[r²SCAN+rVV10] body-centered cubic Ta(110)/cubic Si(110) stack (remark: this method failed a lab check: work of separation): work of separation = 4.02 J/m²
[r²SCAN+rVV10] monoclinic Nb₆C₅(110)/tetragonal BaO₂(110) stack (remark: this method failed a lab check: work of separation): work of separation = 4.03 J/m²
[r²SCAN+rVV10] B1 NdSb(100)/wolframite-type InNbO₄(010) stack (remark: this method failed a lab check: work of separation): work of separation = 1.02 J/m²
[r²SCAN+rVV10 with HSE06 band edges] tetragonal Na₂HgO₂(001)/cubic Rb₂SnCl₆(100) stack: valence offset (film less substrate) = 2.09 eV, conduction offset (film less substrate) = 1.10 eV